Calculated properties

1. ordered K0.5Na0.5LiSe (space group P4mm): SevenNet-l3i5 (machine-learned potential) shear modulus (Hill average) 12.78 GPa, Young's modulus (Hill average) 32.96 GPa, elastic constant C11 53.27 GPa, elastic constant C12 8.73 GPa, elastic constant C13 19.43 GPa, elastic constant C33 34.18 GPa
2. NiNbVO6 (nickel niobium vanadium oxide) (space group P1): SevenNet-l3i5 (machine-learned potential) (remark: doubtful) shear modulus (Hill average) 38.61 GPa, Young's modulus (Hill average) 101.7 GPa, Poisson's ratio (Hill average) 0.317, longitudinal speed of sound in a polycrystal 5.623 km/s, transverse speed of sound in a polycrystal 2.913 km/s, elastic Debye temperature 422.8 K
3. Lu4N2O3 (space group C2/m): MACE-MPA-0 (machine-learned potential) shear modulus (Hill average) 68.29 GPa, Young's modulus (Hill average) 176.0 GPa, Poisson's ratio (Hill average) 0.289, longitudinal speed of sound in a polycrystal 4.815 km/s, transverse speed of sound in a polycrystal 2.624 km/s, elastic Debye temperature 357.9 K
4. BaBi2O6 (barium bismuth oxide) (space group P-31m): PET-OMAD-S (machine-learned potential) shear modulus (Hill average) 25.85 GPa, Young's modulus (Hill average) 69.04 GPa, elastic constant C11 144.5 GPa, elastic constant C12 81.02 GPa, elastic constant C13 42.35 GPa, elastic constant C33 71.27 GPa
5. Al5As4Sb (space group I-4m2): DFT (PBEsol) shear modulus (Hill average) 36.54 GPa, Young's modulus (Hill average) 92.93 GPa, elastic constant C11 124.2 GPa, elastic constant C12 28.50 GPa, elastic constant C13 51.23 GPa
6. MoPtS3Te (space group P3m1): rVV10 shear modulus (Hill average) 24.68 GPa, Young's modulus (Hill average) 62.70 GPa, elastic constant C11 128.0 GPa, elastic constant C12 32.36 GPa, elastic constant C13 23.42 GPa, elastic constant C33 46.48 GPa
7. InGa3N4 (space group Cm): DFT (PBEsol) shear modulus (Hill average) 87.50 GPa, Young's modulus (Hill average) 224.0 GPa, highest zone-centre vibration of the computed cell 662.2 cm⁻¹, energy of mixing from InN and GaN in the P63mc structure 50.72 meV/atom, Poisson's ratio (Hill average) 0.280, Vickers hardness (empirical estimate) 13.21 GPa
8. NiSn2 intermetallic (space group Fm-3m): MACE-MPA-0 (machine-learned potential) shear modulus (Hill average) 24.85 GPa, Young's modulus (Hill average) 67.16 GPa, elastic constant C11 138.1 GPa, elastic constant C12 43.82 GPa, elastic constant C44 15.72 GPa, Poisson's ratio (Hill average) 0.351
9. CaZrBi2 intermetallic (space group R-3m): PET-OMat-S (machine-learned potential) shear modulus (Hill average) 19.67 GPa, Young's modulus (Hill average) 51.87 GPa, elastic constant C11 70.02 GPa, elastic constant C12 28.39 GPa, elastic constant C13 42.27 GPa, elastic constant C33 63.69 GPa
10. PtZn2Al intermetallic (space group P6_3/mmc): PET-OMat-S (machine-learned potential) shear modulus (Hill average) 46.13 GPa, Young's modulus (Hill average) 122.5 GPa, elastic constant C11 210.0 GPa, elastic constant C12 106.4 GPa, elastic constant C13 65.78 GPa, elastic constant C33 180.3 GPa
11. AgRhPt2Al4 intermetallic (space group P4mm): PET-OMat-S (machine-learned potential) shear modulus (Hill average) 32.24 GPa, Young's modulus (Hill average) 90.10 GPa, elastic constant C11 165.3 GPa, elastic constant C12 156.7 GPa, elastic constant C13 125.6 GPa, elastic constant C33 172.0 GPa
12. RbRhS2 (space group R3m): PET-MAD-S 1.6+D3(BJ) (machine-learned potential) shear modulus (Hill average) 37.82 GPa, Young's modulus (Hill average) 96.41 GPa, elastic constant C11 130.3 GPa, elastic constant C12 52.78 GPa, elastic constant C13 40.87 GPa, elastic constant C33 114.8 GPa
13. Sr2V2O7 (strontium pyrovanadate) (space group C2/m): PET-MAD-S 1.6+D3(BJ) (machine-learned potential) shear modulus (Hill average) 23.07 GPa, Young's modulus (Hill average) 61.93 GPa, Poisson's ratio (Hill average) 0.342, longitudinal speed of sound in a polycrystal 5.157 km/s, transverse speed of sound in a polycrystal 2.525 km/s, elastic Debye temperature 333.5 K
14. W5VN6 (tungsten vanadium nitride) (space group P-6m2): MACE-MPA-0 (machine-learned potential) shear modulus (Hill average) 197.3 GPa, Young's modulus (Hill average) 516.2 GPa, elastic constant C11 754.8 GPa, elastic constant C12 387.1 GPa, elastic constant C13 233.6 GPa, elastic constant C33 826.2 GPa
15. K2ZrF6 (potassium hexafluorozirconate) (space group P-31m): DFT (PBEsol) shear modulus (Hill average) 13.57 GPa, Young's modulus (Hill average) 35.59 GPa, elastic constant C11 48.38 GPa, elastic constant C12 23.55 GPa, elastic constant C13 24.80 GPa
16. TaWB (tantalum tungsten boride) (space group Cmcm): PET-MAD-S 1.6 (machine-learned potential) shear modulus (Hill average) 168.1 GPa, Young's modulus (Hill average) 408.1 GPa, Poisson's ratio (Hill average) 0.214, longitudinal speed of sound in a polycrystal 5.345 km/s, transverse speed of sound in a polycrystal 3.224 km/s, elastic Debye temperature 453.0 K
17. Ge3P2As (space group C2/m): PET-OMAD-S (machine-learned potential) shear modulus (Hill average) 31.37 GPa, Young's modulus (Hill average) 75.74 GPa, Poisson's ratio (Hill average) 0.207, longitudinal speed of sound in a polycrystal 4.239 km/s, transverse speed of sound in a polycrystal 2.576 km/s, elastic Debye temperature 308.3 K
18. KScC2O6 (space group R-3): SevenNet-0 (machine-learned potential) shear modulus (Hill average) 20.67 GPa, Young's modulus (Hill average) 53.21 GPa, elastic constant C11 114.0 GPa, elastic constant C12 28.24 GPa, elastic constant C13 26.19 GPa, elastic constant C33 38.59 GPa
19. ZrWS4 (space group Cm): HSE06+D3(BJ) shear modulus (Hill average) 32.97 GPa, Young's modulus (Hill average) 83.80 GPa, Poisson's ratio (Hill average) 0.271
20. Tl3BiSe4 (space group I4/mmm): PET-MAD-S 1.6 (machine-learned potential) shear modulus (Hill average) 14.79 GPa, Young's modulus (Hill average) 39.51 GPa, elastic constant C11 74.79 GPa, elastic constant C12 38.43 GPa, elastic constant C13 19.99 GPa, elastic constant C33 60.55 GPa
21. chalcopyrite lithium gallium selenide: SevenNet-l3i5+D3(BJ) (machine-learned potential) shear modulus (Hill average) 15.26 GPa, Young's modulus (Hill average) 40.44 GPa, elastic constant C11 51.47 GPa, elastic constant C12 29.39 GPa, elastic constant C13 33.80 GPa, elastic constant C33 50.98 GPa
22. Mg3Ti3In2 intermetallic (space group Amm2): PET-OMat-S (machine-learned potential) shear modulus (Hill average) 28.11 GPa, Young's modulus (Hill average) 73.26 GPa, Poisson's ratio (Hill average) 0.303, longitudinal speed of sound in a polycrystal 4.624 km/s, transverse speed of sound in a polycrystal 2.458 km/s, elastic Debye temperature 301.7 K
23. Fr2MoAgI6 (francium molybdenum silver iodide) (space group Fm-3m): DFT (PBEsol) shear modulus (Hill average) 9.86 GPa, Young's modulus (Hill average) 26.24 GPa, elastic constant C11 39.58 GPa, elastic constant C12 19.03 GPa, elastic constant C44 9.59 GPa, largest spin moment on one atom 2.371 μB
24. Ni8N (nickel nitride) (space group Fm-3m): MACE-MPA-0 (machine-learned potential) shear modulus (Hill average) 84.39 GPa, Young's modulus (Hill average) 224.7 GPa, elastic constant C11 301.9 GPa, elastic constant C12 181.8 GPa, elastic constant C44 106.0 GPa, Poisson's ratio (Hill average) 0.331
25. NbTiSi (space group I4/mmm): PET-MAD-S 1.6 (machine-learned potential) shear modulus (Hill average) 86.66 GPa, Young's modulus (Hill average) 220.3 GPa, elastic constant C11 233.9 GPa, elastic constant C12 128.1 GPa, elastic constant C13 100.3 GPa, elastic constant C33 326.8 GPa
26. CaSn2S3 (space group I4/mmm): DFT (PBEsol) shear modulus (Hill average) 33.20 GPa, Young's modulus (Hill average) 84.19 GPa, elastic constant C11 106.6 GPa, elastic constant C12 58.07 GPa, elastic constant C13 17.00 GPa, elastic constant C33 146.4 GPa
27. VMoIr6 intermetallic (space group Fm-3m): PET-OMAD-S (machine-learned potential) shear modulus (Hill average) 218.4 GPa, Young's modulus (Hill average) 539.9 GPa, highest zone-centre vibration of the computed cell 201.4 cm⁻¹, energy of mixing from VIr3 and MoIr3 in the Pm-3m structure -4.272 meV/atom, Poisson's ratio (Hill average) 0.236, longitudinal speed of sound in a polycrystal 5.715 km/s
28. ordered CsYMg0.5Cd0.5Se3 (space group Amm2): PET-MAD-S 1.6 (machine-learned potential) shear modulus (Hill average) 16.01 GPa, Young's modulus (Hill average) 39.41 GPa, Poisson's ratio (Hill average) 0.231, longitudinal speed of sound in a polycrystal 3.163 km/s, transverse speed of sound in a polycrystal 1.871 km/s, elastic Debye temperature 194.6 K
29. ordered SnZnSe1.5Te0.5 (space group C2): DFT (PBEsol) shear modulus (Hill average) 17.60 GPa, Young's modulus (Hill average) 44.77 GPa, Poisson's ratio (Hill average) 0.272, longitudinal speed of sound in a polycrystal 3.084 km/s, transverse speed of sound in a polycrystal 1.726 km/s, elastic Debye temperature 193.7 K
30. Co2AlNi2 intermetallic (space group C2/m): EAM (force field) shear modulus (Hill average) 46.05 GPa, Young's modulus (Hill average) 123.6 GPa, Poisson's ratio (Hill average) 0.342, longitudinal speed of sound in a polycrystal 5.129 km/s, transverse speed of sound in a polycrystal 2.515 km/s, elastic Debye temperature 367.7 K
31. SbAlSe3 (space group R3m): DFT-LDA shear modulus (Hill average) 22.49 GPa, Young's modulus (Hill average) 57.53 GPa, elastic constant C11 101.9 GPa, elastic constant C12 40.17 GPa, elastic constant C13 22.92 GPa
32. GaAlO3 (gallium aluminum oxide) (space group R3c): r2SCAN meta-GGA shear modulus (Hill average) 134.1 GPa, Young's modulus (Hill average) 340.4 GPa, elastic constant C11 460.3 GPa, elastic constant C12 176.7 GPa, elastic constant C13 128.9 GPa